Computed values

We ran HISS+SOC on tetragonal Ga4Ca5Ge [P4/mmm] (using the Ca5Ga4Sn cell parameters) and found that its near-Fermi-level density of states (DOS, window half-width ≈ 0.2 eV) is 0.356 states/eV per atom.
When orthorhombic PbHf3O [Cmcm] is calculated with r²SCAN, the near-Fermi-level density of states (DOS, window half-width ≈ 0.2 eV) is 0.514 states/eV per atom.
When tetragonal Pb2Sc2Mg [P4/mbm] is calculated with r²SCAN, the near-Fermi-level density of states (DOS, window half-width ≈ 0.2 eV) is 0.422 states/eV per atom.
When hexagonal Ba2Zn2GeSn [P-6m2] (+3% strain along [0001], no Poisson relaxation) is calculated with HSE06, the near-Fermi-level density of states (DOS, window half-width ≈ 0.2 eV) is 0.199 states/eV per atom.
We ran vdW-DF-cx on monoclinic Nb4Hf [C2/m] and found that its near-Fermi-level density of states (DOS, window half-width ≈ 0.2 eV) is 1.417 states/eV per atom.
When monoclinic CrCu2Cs2Te4 [C2/m] is calculated with PBEsol, the near-Fermi-level density of states (DOS, window half-width ≈ 0.2 eV) is 0.355 states/eV per atom, the spin polarisation in the vicinity of the Fermi level is 17.46 % and the max. atomic spin moment ms is 3.047 μB.
We ran SCAN+rVV10 on CsCl-type InPd and found that its near-Fermi-level density of states (DOS, window half-width ≈ 0.2 eV) is 0.307 states/eV per atom and its average vF is 11.21 10⁵ m/s.
When PbGeSi [P-3m1] (+2.4% biaxial strain in the (0001) plane, other dimensions held) is calculated with r²SCAN, the near-Fermi-level density of states (DOS, window half-width ≈ 0.2 eV) is 0.475 states/eV per atom, the energy relative to the unstrained structure is 11.80 meV/atom and the mean in-plane stress σ∥ (positive = tensile) is 2.623 GPa.
When tetragonal Al4Nb2Lu [I4/mmm] ((001) biaxial strain, ε = +1%) is calculated with HSE06, the near-Fermi-level density of states (DOS, window half-width ≈ 0.2 eV) is 0.327 states/eV per atom, the energy relative to the unstrained structure is 3.153 meV/atom and the mean in-plane stress σ∥ (positive = tensile) is 2.716 GPa.
When LaYNi4Ga2 [P-6m2] (+3.6% biaxial strain in the (0001) plane, other dimensions held) is calculated with HSE06, the near-Fermi-level density of states (DOS, window half-width ≈ 0.2 eV) is 0.483 states/eV per atom, the energy relative to the unstrained structure is 34.18 meV/atom and the mean in-plane stress σ∥ (positive = tensile) is 8.040 GPa.
When tetragonal InV2Ge [P4/mmm] is calculated with LDA, the near-Fermi-level density of states (DOS, window half-width ≈ 0.2 eV) is 0.752 states/eV per atom and the average vF is 3.706 10⁵ m/s.
When hexagonal Bi2SnHf6 [P-62m] (uniaxial strain ∥ [0001]: -3%) is calculated with r2SCAN+D3(BJ), the near-Fermi-level density of states (DOS, window half-width ≈ 0.2 eV) is 0.510 states/eV per atom.